First-principles data

When InGaZnO4 (R3m) (-3.6% uniaxial strain along [0001], other dimensions held) is calculated with DFT-PBEsol (remark: doubtful: the differences between the cells may be largely numerical noise or rounding), the hole mass (harmonic mean over directions) is 1.081 m_e.

We ran DFT-PBEsol on Cd<sub>4</sub>Mg<sub>3</sub>SeTe<sub>6</sub> (Cm, #8) and found that its hole mass (harmonic mean over directions) is 0.274 m_e.

We ran PBE+D3(BJ) on NaHZnSiO<sub>4</sub> (P2<sub>1</sub>2<sub>1</sub>2<sub>1</sub>, #19) ((100) plane strained biaxially by +0.75%) (remark: doubtful) and found that its hole mass (harmonic mean over directions) is 2.123 m_e.

We ran DFT-PBEsol on ZnInSiN<sub>3</sub> (Cc, #9) and found that its hole mass (harmonic mean over directions) is 0.806 m_e.